Simulation summary

According to r2SCAN+rVV10, TcO3F (P21/c) has an isochoric specific heat at 298 K of 0.549 J/(g K).
According to r2SCAN+rVV10, CuGaI3Br (P1) has an isochoric specific heat at 298 K of 0.244 J/(g K).
According to r²SCAN, zinc-blende BeSe (F-43m) has an isochoric specific heat at 298 K of 0.449 J/(g K).
According to r²SCAN, Na3BeAlSi2O8 (P21212) has an isochoric specific heat at 298 K of 0.865 J/(g K).
According to r²SCAN, IrP2O7 (P-1) has an isochoric specific heat at 298 K of 0.423 J/(g K).
According to r²SCAN, TlVO3 (Pbcm) has an isochoric specific heat at 298 K of 0.320 J/(g K).
At the r²SCAN level, MnSc2S4 (C2/m) shows an isochoric specific heat at 298 K of 0.579 J/(g K).
According to r²SCAN, GaAl2N3 (Cc) has an isochoric specific heat at 298 K of 0.569 J/(g K).
According to r²SCAN, Y3CuO6 (P-1) has an isochoric specific heat at 298 K of 0.461 J/(g K).
According to r2SCAN+rVV10, Ag2CdSiSe3S (Cm) has an isochoric specific heat at 298 K of 0.296 J/(g K).
At the r2SCAN+rVV10 level, Mg3Te2Se (Cc) shows an isochoric specific heat at 298 K of 0.342 J/(g K).
According to r2SCAN+rVV10, Tl2HfSe3 (P21/m) has an isochoric specific heat at 298 K of 0.177 J/(g K).
At the r2SCAN+rVV10 level, K3Y2ScS6 (C2/m) shows an isochoric specific heat at 298 K of 0.522 J/(g K).
At the r²SCAN level, YOF (P21/c) shows an isochoric specific heat at 298 K of 0.499 J/(g K).
At the r2SCAN+U level, MnSi(BO3)2 (R-3) shows an isochoric specific heat at 298 K of 0.710 J/(g K).
According to r2SCAN+rVV10, HgCd3Se4 (P-43m) has an isochoric specific heat at 298 K of 0.226 J/(g K).